First-principles data

With HSE06-D3(BJ)//r2SCAN+rVV10, we obtain for the reaction SiH4(g) + Cl* → SiH3* + HCl(g) (exchange with a surface group; the two bonds swap partners) at a surface Ge atom on Cl-covered Ge(110) (1.36 nm² cell) (remark: not checked against measurements; includes the strain of a crowded layer) an energy barrier measured from the adsorbed state of 2.57 eV, a ΔE‡ measured from the infinitely separated reactants of 2.40 eV and an overall barrier height, largest energy difference between any state and a later, higher one, counting desorption of 2.57 eV. Calculations on the etch step (*O)3Si(CH3) + HF(g) + HF(g) → (*O)2SiF(CH3) + *OH + HF(g) (HF breaking the Si-O back bond, with a second HF as the proton's relay) on α-cristobalite SiO2(101) with 4.9 Si-CH3 per 100 Å² (simulation cell of 1.63 nm²) with rev-vdW-DF2//r2SCAN+rVV10 (remark: r2SCAN+rVV10 missed its lab check on barriers; a higher saddle may lie on the way; the saddle covers only a later part of the step) yield an activation energy Ea with respect to the adsorbed reactant state of 1.38 eV and a transition-state energy minus the sum of the isolated reactant energies of 0.48 eV. With HSE06-D3(BJ)//r2SCAN+rVV10, we obtain for the reaction Ga(CH3)2* → GaCH3* + CH3* (decomposition of an adsorbed fragment; the group's CH3 moves to a surface Si atom that is three or more bonds from its site, and its Ga atom bonds to a surface Si atom that is two bonds from its site) at the two atoms of one dimer (Si-Ga(CH3)2 and Si-CH3) on otherwise bare Si(001)-(2×1) (A = 2.36 nm² per surface cell) (remark: r2SCAN+rVV10 missed its lab check on barriers; a state with two lone dangling bonds may have a lower, spin-polarized form; the reference surface relaxed to a lower form) a barrier height of 0.21 eV and a ΔE‡_rev of 1.26 eV.